First-principles data

When chalcopyrite BeGeN₂ (temperature: 300) is calculated with r²SCAN, the lattice thermal conductivity along the most conductive direction at 300 K (BTE, r2SCAN) is 88.27 W/m-K, the direction-averaged phonon thermal conductivity of the isotopically pure crystal at 300 K from the Boltzmann transport equation with r2SCAN is 95.31 W/m-K, the 4ph scattering rate Γ_4ph normalised by the total rate for heat-carrying modes at 300 K (BTE with r2SCAN force constants) is 1.2 %, the thermal-conductivity-weighted median phonon mean free path at 300 K from r2SCAN BTE calculations is 256.9 nm, the lattice thermal conductivity κ_a at 300 K from r2SCAN BTE calculations is 74.20 W/m-K and the phonon thermal conductivity along b at 300 K from r²SCAN Boltzmann transport calculations is 74.20 W/m-K.
When Ba3(PO4)2 (R-3m) (temperature: 300) is calculated with r²SCAN, the lattice thermal conductivity along the most conductive direction at 300 K (BTE, r2SCAN) is 2.15 W/m-K, the direction-averaged phonon thermal conductivity of the isotopically pure crystal at 300 K from the Boltzmann transport equation with r2SCAN is 1.87 W/m-K, the 4ph scattering rate Γ_4ph normalised by the total rate for heat-carrying modes at 300 K (BTE with r2SCAN force constants) is 20.0 %, the thermal-conductivity-weighted median phonon mean free path at 300 K from r2SCAN BTE calculations is 13.1 nm, the lattice thermal conductivity κ_a at 300 K from r2SCAN BTE calculations is 1.72 W/m-K and the phonon thermal conductivity along b at 300 K from r²SCAN Boltzmann transport calculations is 1.72 W/m-K.
We ran r²SCAN on Sc₆WO₁₂ (R3̄, rhombohedral) (temperature: 300) and found that its lattice thermal conductivity along the most conductive direction at 300 K (BTE, r2SCAN) is 7.37 W/m-K, its direction-averaged phonon thermal conductivity of the isotopically pure crystal at 300 K from the Boltzmann transport equation with r2SCAN is 6.09 W/m-K, its 4ph scattering rate Γ_4ph normalised by the total rate for heat-carrying modes at 300 K (BTE with r2SCAN force constants) is 8.0 %, its thermal-conductivity-weighted median phonon mean free path at 300 K from r2SCAN BTE calculations is 57.1 nm, its lattice thermal conductivity κ_a at 300 K from r2SCAN BTE calculations is 5.45 W/m-K and its phonon thermal conductivity along b at 300 K from r²SCAN Boltzmann transport calculations is 5.45 W/m-K.
When Be₃AlN₃ (P6₃/mmc, hexagonal) (temperature: 300, grain: 20) is calculated with r²SCAN, the lattice thermal conductivity along the most conductive direction at 300 K (BTE, r2SCAN) is 27.62 W/m-K, the direction-averaged phonon thermal conductivity of the isotopically pure crystal at 300 K from the Boltzmann transport equation with r2SCAN is 24.10 W/m-K, the 4ph scattering rate Γ_4ph normalised by the total rate for heat-carrying modes at 300 K (BTE with r2SCAN force constants) is 5.0 %, the thermal-conductivity-weighted median phonon mean free path at 300 K from r2SCAN BTE calculations is 15.7 nm, the lattice thermal conductivity κ_a at 300 K from r2SCAN BTE calculations is 27.62 W/m-K and the phonon thermal conductivity along b at 300 K from r²SCAN Boltzmann transport calculations is 27.62 W/m-K.
We ran r²SCAN+rVV10 on AgHg₂GaTe₄ (Pmn2₁, orthorhombic) (temperature: 300) and found that its lattice thermal conductivity along the most conductive direction at 300 K (BTE, r2SCAN) is 0.51 W/m-K, its direction-averaged phonon thermal conductivity of the isotopically pure crystal at 300 K from the Boltzmann transport equation with r2SCAN is 0.46 W/m-K, its 4ph scattering rate Γ_4ph normalised by the total rate for heat-carrying modes at 300 K (BTE with r2SCAN force constants) is 38.1 %, its thermal-conductivity-weighted median phonon mean free path at 300 K from r2SCAN BTE calculations is 13.1 nm, its lattice thermal conductivity κ_a at 300 K from r2SCAN BTE calculations is 0.51 W/m-K and its phonon thermal conductivity along b at 300 K from r²SCAN Boltzmann transport calculations is 0.39 W/m-K.
We ran r²SCAN on Ba4Zr3O10 (I4/mmm) and found that its lattice thermal conductivity along the most conductive direction at 300 K (BTE, r2SCAN) is 3.54 W/m-K.
When BeGa₂O₄ (I4̄2d, tetragonal) (temperature: 300) is calculated with r²SCAN, the lattice thermal conductivity along the most conductive direction at 300 K (BTE, r2SCAN) is 25.58 W/m-K, the direction-averaged phonon thermal conductivity of the isotopically pure crystal at 300 K from the Boltzmann transport equation with r2SCAN is 24.94 W/m-K, the 4ph scattering rate Γ_4ph normalised by the total rate for heat-carrying modes at 300 K (BTE with r2SCAN force constants) is 3.3 %, the thermal-conductivity-weighted median phonon mean free path at 300 K from r2SCAN BTE calculations is 92.3 nm, the lattice thermal conductivity κ_a at 300 K from r2SCAN BTE calculations is 23.95 W/m-K and the phonon thermal conductivity along b at 300 K from r²SCAN Boltzmann transport calculations is 23.95 W/m-K.
We ran r²SCAN+rVV10 on KAlO₂ (Pna2₁, orthorhombic) (temperature: 300) and found that its lattice thermal conductivity along the most conductive direction at 300 K (BTE, r2SCAN) is 2.08 W/m-K, its direction-averaged phonon thermal conductivity of the isotopically pure crystal at 300 K from the Boltzmann transport equation with r2SCAN is 2.02 W/m-K, its 4ph scattering rate Γ_4ph normalised by the total rate for heat-carrying modes at 300 K (BTE with r2SCAN force constants) is 22.9 %, its thermal-conductivity-weighted median phonon mean free path at 300 K from r2SCAN BTE calculations is 1.5 nm, its lattice thermal conductivity κ_a at 300 K from r2SCAN BTE calculations is 1.89 W/m-K and its phonon thermal conductivity along b at 300 K from r²SCAN Boltzmann transport calculations is 2.08 W/m-K.
We ran r²SCAN+rVV10 on Tl₂CaTe₂ (R3̄m, rhombohedral) (temperature: 300) and found that its lattice thermal conductivity along the most conductive direction at 300 K (BTE, r2SCAN) is 1.18 W/m-K, its direction-averaged phonon thermal conductivity of the isotopically pure crystal at 300 K from the Boltzmann transport equation with r2SCAN is 1.16 W/m-K, its 4ph scattering rate Γ_4ph normalised by the total rate for heat-carrying modes at 300 K (BTE with r2SCAN force constants) is 15.0 %, its thermal-conductivity-weighted median phonon mean free path at 300 K from r2SCAN BTE calculations is 10.2 nm, its lattice thermal conductivity κ_a at 300 K from r2SCAN BTE calculations is 1.18 W/m-K and its phonon thermal conductivity along b at 300 K from r²SCAN Boltzmann transport calculations is 1.18 W/m-K.
We ran r²SCAN+rVV10 on 3C-SiC (temperature: 300, grain: 20) and found that its lattice thermal conductivity along the most conductive direction at 300 K (BTE, r2SCAN) is 501.17 W/m-K, its direction-averaged phonon thermal conductivity of the isotopically pure crystal at 300 K from the Boltzmann transport equation with r2SCAN is 585.14 W/m-K, its 4ph scattering rate Γ_4ph normalised by the total rate for heat-carrying modes at 300 K (BTE with r2SCAN force constants) is 1.4 %, its thermal-conductivity-weighted median phonon mean free path at 300 K from r2SCAN BTE calculations is 517.4 nm, its lattice thermal conductivity κ_a at 300 K from r2SCAN BTE calculations is 501.17 W/m-K and its phonon thermal conductivity along b at 300 K from r²SCAN Boltzmann transport calculations is 501.17 W/m-K. When it is measured, the thermal conductivity is 490 W/(m K) (β (3C), single crystal, 300 K).
When AlCrP2O2N4 (Pmc21) (temperature: 300, grain: 20) is calculated with r²SCAN (remark: without scattering by spins), the lattice thermal conductivity along the most conductive direction at 300 K (BTE, r2SCAN) is 87.28 W/m-K, the direction-averaged phonon thermal conductivity of the isotopically pure crystal at 300 K from the Boltzmann transport equation with r2SCAN is 59.06 W/m-K, the lattice thermal conductivity κ_a at 300 K from r2SCAN BTE calculations is 87.28 W/m-K, the phonon thermal conductivity along b at 300 K from r²SCAN Boltzmann transport calculations is 32.43 W/m-K and the κ_L along c at 300 K (r2SCAN-BTE) is 55.73 W/m-K.
When MnPo (F4̄3m, cubic) (temperature: 300) is calculated with r²SCAN+rVV10 (remark: without scattering by spins), the lattice thermal conductivity along the most conductive direction at 300 K (BTE, r2SCAN) is 4.29 W/m-K, the direction-averaged phonon thermal conductivity of the isotopically pure crystal at 300 K from the Boltzmann transport equation with r2SCAN is 4.29 W/m-K, the lattice thermal conductivity κ_a at 300 K from r2SCAN BTE calculations is 4.29 W/m-K, the phonon thermal conductivity along b at 300 K from r²SCAN Boltzmann transport calculations is 4.29 W/m-K and the κ_L along c at 300 K (r2SCAN-BTE) is 4.29 W/m-K.
When CaScAsSe (R3m, rhombohedral) (temperature: 300) is calculated with r²SCAN, the lattice thermal conductivity along the most conductive direction at 300 K (BTE, r2SCAN) is 9.14 W/m-K, the direction-averaged phonon thermal conductivity of the isotopically pure crystal at 300 K from the Boltzmann transport equation with r2SCAN is 9.06 W/m-K, the 4ph scattering rate Γ_4ph normalised by the total rate for heat-carrying modes at 300 K (BTE with r2SCAN force constants) is 8.8 %, the thermal-conductivity-weighted median phonon mean free path at 300 K from r2SCAN BTE calculations is 23.8 nm, the lattice thermal conductivity κ_a at 300 K from r2SCAN BTE calculations is 9.14 W/m-K and the phonon thermal conductivity along b at 300 K from r²SCAN Boltzmann transport calculations is 9.14 W/m-K.
When scheelite-type PbWO4 (I41/a) (temperature: 300) is calculated with r²SCAN, the lattice thermal conductivity along the most conductive direction at 300 K (BTE, r2SCAN) is 1.44 W/m-K, the direction-averaged phonon thermal conductivity of the isotopically pure crystal at 300 K from the Boltzmann transport equation with r2SCAN is 1.42 W/m-K, the 4ph scattering rate Γ_4ph normalised by the total rate for heat-carrying modes at 300 K (BTE with r2SCAN force constants) is 16.8 %, the thermal-conductivity-weighted median phonon mean free path at 300 K from r2SCAN BTE calculations is 3.1 nm, the lattice thermal conductivity κ_a at 300 K from r2SCAN BTE calculations is 1.44 W/m-K and the phonon thermal conductivity along b at 300 K from r²SCAN Boltzmann transport calculations is 1.44 W/m-K.
When Zn₃NF₃ (Pm3̄m, cubic) (temperature: 300) is calculated with r²SCAN, the lattice thermal conductivity along the most conductive direction at 300 K (BTE, r2SCAN) is 5.74 W/m-K, the direction-averaged phonon thermal conductivity of the isotopically pure crystal at 300 K from the Boltzmann transport equation with r2SCAN is 5.79 W/m-K, the 4ph scattering rate Γ_4ph normalised by the total rate for heat-carrying modes at 300 K (BTE with r2SCAN force constants) is 17.0 %, the thermal-conductivity-weighted median phonon mean free path at 300 K from r2SCAN BTE calculations is 18.9 nm, the lattice thermal conductivity κ_a at 300 K from r2SCAN BTE calculations is 5.74 W/m-K and the phonon thermal conductivity along b at 300 K from r²SCAN Boltzmann transport calculations is 5.74 W/m-K.
When Be₃SiAs₂Te₂ (P4̄m2, tetragonal) (temperature: 300) is calculated with r²SCAN, the lattice thermal conductivity along the most conductive direction at 300 K (BTE, r2SCAN) is 70.51 W/m-K, the direction-averaged phonon thermal conductivity of the isotopically pure crystal at 300 K from the Boltzmann transport equation with r2SCAN is 77.72 W/m-K, the 4ph scattering rate Γ_4ph normalised by the total rate for heat-carrying modes at 300 K (BTE with r2SCAN force constants) is 11.8 %, the thermal-conductivity-weighted median phonon mean free path at 300 K from r2SCAN BTE calculations is 179.0 nm, the lattice thermal conductivity κ_a at 300 K from r2SCAN BTE calculations is 70.51 W/m-K and the phonon thermal conductivity along b at 300 K from r²SCAN Boltzmann transport calculations is 70.51 W/m-K.
We ran r²SCAN on KNiF₅ (P2₁/c, monoclinic) and found that its lattice thermal conductivity along the most conductive direction at 300 K (BTE, r2SCAN) is 1.18 W/m-K.
When Ba3BiN (P63/mmc) is calculated with r²SCAN+rVV10, the lattice thermal conductivity along the most conductive direction at 300 K (BTE, r2SCAN) is 2.79 W/m-K.
We ran r²SCAN+rVV10 on Y₂O₂Se (P6₃/mmc, hexagonal) (temperature: 300) and found that its lattice thermal conductivity along the most conductive direction at 300 K (BTE, r2SCAN) is 17.93 W/m-K, its direction-averaged phonon thermal conductivity of the isotopically pure crystal at 300 K from the Boltzmann transport equation with r2SCAN is 17.02 W/m-K, its 4ph scattering rate Γ_4ph normalised by the total rate for heat-carrying modes at 300 K (BTE with r2SCAN force constants) is 4.3 %, its thermal-conductivity-weighted median phonon mean free path at 300 K from r2SCAN BTE calculations is 43.7 nm, its lattice thermal conductivity κ_a at 300 K from r2SCAN BTE calculations is 17.93 W/m-K and its phonon thermal conductivity along b at 300 K from r²SCAN Boltzmann transport calculations is 17.93 W/m-K.
When BePt4S5 (P42/m) is calculated with r²SCAN, the lattice thermal conductivity along the most conductive direction at 300 K (BTE, r2SCAN) is 22.26 W/m-K.
When Cs₅GeSb₂As (Pnma, orthorhombic) (temperature: 300) is calculated with r²SCAN, the lattice thermal conductivity along the most conductive direction at 300 K (BTE, r2SCAN) is 0.35 W/m-K, the direction-averaged phonon thermal conductivity of the isotopically pure crystal at 300 K from the Boltzmann transport equation with r2SCAN is 0.27 W/m-K, the 4ph scattering rate Γ_4ph normalised by the total rate for heat-carrying modes at 300 K (BTE with r2SCAN force constants) is 13.4 %, the thermal-conductivity-weighted median phonon mean free path at 300 K from r2SCAN BTE calculations is 8.1 nm, the lattice thermal conductivity κ_a at 300 K from r2SCAN BTE calculations is 0.23 W/m-K and the phonon thermal conductivity along b at 300 K from r²SCAN Boltzmann transport calculations is 0.35 W/m-K.
When CuBeAuGeTe4 (I-4) (temperature: 300) is calculated with r²SCAN+rVV10, the lattice thermal conductivity along the most conductive direction at 300 K (BTE, r2SCAN) is 2.36 W/m-K, the direction-averaged phonon thermal conductivity of the isotopically pure crystal at 300 K from the Boltzmann transport equation with r2SCAN is 2.13 W/m-K, the 4ph scattering rate Γ_4ph normalised by the total rate for heat-carrying modes at 300 K (BTE with r2SCAN force constants) is 18.9 %, the thermal-conductivity-weighted median phonon mean free path at 300 K from r2SCAN BTE calculations is 67.0 nm, the lattice thermal conductivity κ_a at 300 K from r2SCAN BTE calculations is 2.36 W/m-K and the phonon thermal conductivity along b at 300 K from r²SCAN Boltzmann transport calculations is 2.36 W/m-K.
When K2AuAl3Te6 (C2/c) (temperature: 300) is calculated with r²SCAN, the lattice thermal conductivity along the most conductive direction at 300 K (BTE, r2SCAN) is 0.48 W/m-K, the direction-averaged phonon thermal conductivity of the isotopically pure crystal at 300 K from the Boltzmann transport equation with r2SCAN is 0.38 W/m-K, the 4ph scattering rate Γ_4ph normalised by the total rate for heat-carrying modes at 300 K (BTE with r2SCAN force constants) is 18.2 %, the thermal-conductivity-weighted median phonon mean free path at 300 K from r2SCAN BTE calculations is 22.0 nm, the lattice thermal conductivity κ_a at 300 K from r2SCAN BTE calculations is 0.48 W/m-K and the phonon thermal conductivity along b at 300 K from r²SCAN Boltzmann transport calculations is 0.42 W/m-K.
We ran r²SCAN on LiZrPtIn (F4̄3m, cubic) (temperature: 300) and found that its lattice thermal conductivity along the most conductive direction at 300 K (BTE, r2SCAN) is 8.74 W/m-K, its direction-averaged phonon thermal conductivity of the isotopically pure crystal at 300 K from the Boltzmann transport equation with r2SCAN is 8.92 W/m-K, its 4ph scattering rate Γ_4ph normalised by the total rate for heat-carrying modes at 300 K (BTE with r2SCAN force constants) is 8.7 %, its thermal-conductivity-weighted median phonon mean free path at 300 K from r2SCAN BTE calculations is 41.8 nm, its lattice thermal conductivity κ_a at 300 K from r2SCAN BTE calculations is 8.74 W/m-K and its phonon thermal conductivity along b at 300 K from r²SCAN Boltzmann transport calculations is 8.74 W/m-K.
When AgCuWTe₄ (I222, orthorhombic) (temperature: 300) is calculated with r²SCAN+rVV10, the lattice thermal conductivity along the most conductive direction at 300 K (BTE, r2SCAN) is 2.95 W/m-K, the direction-averaged phonon thermal conductivity of the isotopically pure crystal at 300 K from the Boltzmann transport equation with r2SCAN is 2.11 W/m-K, the 4ph scattering rate Γ_4ph normalised by the total rate for heat-carrying modes at 300 K (BTE with r2SCAN force constants) is 11.9 %, the thermal-conductivity-weighted median phonon mean free path at 300 K from r2SCAN BTE calculations is 41.3 nm, the lattice thermal conductivity κ_a at 300 K from r2SCAN BTE calculations is 2.95 W/m-K and the phonon thermal conductivity along b at 300 K from r²SCAN Boltzmann transport calculations is 2.47 W/m-K.
We ran r²SCAN on NaTl₂AgMo₉Se₁₁ (P1̄, triclinic) and found that its lattice thermal conductivity along the most conductive direction at 300 K (BTE, r2SCAN) is 0.36 W/m-K.
When HoYO₂(O₂) (Cm, monoclinic) (temperature: 300) is calculated with r²SCAN, the lattice thermal conductivity along the most conductive direction at 300 K (BTE, r2SCAN) is 17.16 W/m-K, the direction-averaged phonon thermal conductivity of the isotopically pure crystal at 300 K from the Boltzmann transport equation with r2SCAN is 15.40 W/m-K, the 4ph scattering rate Γ_4ph normalised by the total rate for heat-carrying modes at 300 K (BTE with r2SCAN force constants) is 3.5 %, the thermal-conductivity-weighted median phonon mean free path at 300 K from r2SCAN BTE calculations is 48.7 nm, the lattice thermal conductivity κ_a at 300 K from r2SCAN BTE calculations is 17.03 W/m-K and the phonon thermal conductivity along b at 300 K from r²SCAN Boltzmann transport calculations is 16.24 W/m-K.
We ran r²SCAN on InTaO₄ (I4₁md, tetragonal) (temperature: 300) and found that its lattice thermal conductivity along the most conductive direction at 300 K (BTE, r2SCAN) is 11.35 W/m-K, its direction-averaged phonon thermal conductivity of the isotopically pure crystal at 300 K from the Boltzmann transport equation with r2SCAN is 10.05 W/m-K, its 4ph scattering rate Γ_4ph normalised by the total rate for heat-carrying modes at 300 K (BTE with r2SCAN force constants) is 6.2 %, its thermal-conductivity-weighted median phonon mean free path at 300 K from r2SCAN BTE calculations is 38.0 nm, its lattice thermal conductivity κ_a at 300 K from r2SCAN BTE calculations is 9.39 W/m-K and its phonon thermal conductivity along b at 300 K from r²SCAN Boltzmann transport calculations is 9.39 W/m-K.
When Be₂Si₃O₈ (C2, monoclinic) (temperature: 300) is calculated with r²SCAN, the lattice thermal conductivity along the most conductive direction at 300 K (BTE, r2SCAN) is 17.70 W/m-K, the direction-averaged phonon thermal conductivity of the isotopically pure crystal at 300 K from the Boltzmann transport equation with r2SCAN is 14.63 W/m-K, the 4ph scattering rate Γ_4ph normalised by the total rate for heat-carrying modes at 300 K (BTE with r2SCAN force constants) is 12.0 %, the thermal-conductivity-weighted median phonon mean free path at 300 K from r2SCAN BTE calculations is 134.5 nm, the lattice thermal conductivity κ_a at 300 K from r2SCAN BTE calculations is 14.45 W/m-K and the phonon thermal conductivity along b at 300 K from r²SCAN Boltzmann transport calculations is 17.70 W/m-K.
When YSi₈O (R3̄m, rhombohedral) (temperature: 300) is calculated with r²SCAN, the lattice thermal conductivity along the most conductive direction at 300 K (BTE, r2SCAN) is 40.16 W/m-K, the direction-averaged phonon thermal conductivity of the isotopically pure crystal at 300 K from the Boltzmann transport equation with r2SCAN is 32.67 W/m-K, the 4ph scattering rate Γ_4ph normalised by the total rate for heat-carrying modes at 300 K (BTE with r2SCAN force constants) is 5.1 %, the thermal-conductivity-weighted median phonon mean free path at 300 K from r2SCAN BTE calculations is 66.0 nm, the lattice thermal conductivity κ_a at 300 K from r2SCAN BTE calculations is 40.16 W/m-K and the phonon thermal conductivity along b at 300 K from r²SCAN Boltzmann transport calculations is 40.16 W/m-K.
When Mg₃VS₄ (I4/mmm, tetragonal) (temperature: 300) is calculated with r²SCAN+rVV10 (remark: without scattering by spins), the lattice thermal conductivity along the most conductive direction at 300 K (BTE, r2SCAN) is 21.08 W/m-K, the direction-averaged phonon thermal conductivity of the isotopically pure crystal at 300 K from the Boltzmann transport equation with r2SCAN is 20.37 W/m-K, the lattice thermal conductivity κ_a at 300 K from r2SCAN BTE calculations is 21.08 W/m-K, the phonon thermal conductivity along b at 300 K from r²SCAN Boltzmann transport calculations is 21.08 W/m-K and the κ_L along c at 300 K (r2SCAN-BTE) is 17.27 W/m-K.
When CaMg₂H₆ (P3̄1m, trigonal) (temperature: 300) is calculated with r²SCAN, the lattice thermal conductivity along the most conductive direction at 300 K (BTE, r2SCAN) is 8.72 W/m-K, the direction-averaged phonon thermal conductivity of the isotopically pure crystal at 300 K from the Boltzmann transport equation with r2SCAN is 8.92 W/m-K, the 4ph scattering rate Γ_4ph normalised by the total rate for heat-carrying modes at 300 K (BTE with r2SCAN force constants) is 4.1 %, the thermal-conductivity-weighted median phonon mean free path at 300 K from r2SCAN BTE calculations is 18.6 nm, the lattice thermal conductivity κ_a at 300 K from r2SCAN BTE calculations is 8.72 W/m-K and the phonon thermal conductivity along b at 300 K from r²SCAN Boltzmann transport calculations is 8.72 W/m-K.